DFT results

m-HfO2, pair made of carbon at the oxygen position and niobium at the hafnium position (C_O–Nb_Hf) / PBE0 (remark: C_O–Nb_Hf(+7) may not be converged; C_O–Nb_Hf(+5) may not be converged) / transition level (+5/+7) above E_v 2.25 eV
CdAlSbTe (R3m), Sb vacancy, in the growth that favours it most / r2SCAN+rVV10 with HSE06 band edges (remark: further charges may be stable) / defect formation enthalpy with the Fermi energy at midgap 2.58 eV
CaAu2O4 (I41/a), chlorine at the oxygen position (Cl_O) / DD-RSH-CAM / donor level (0/+1) above E_v 3.01 eV / donor level (0/+1) below E_c 1.15 eV / acceptor level (-1/0) above E_v 3.45 eV / acceptor level (-1/0) below E_c 0.71 eV
Co3Cr4(PO4)6(001) (P-1), O-terminated, with Cr, O and P beneath, from the bulk band edges / HSE06 / EA 3.37 eV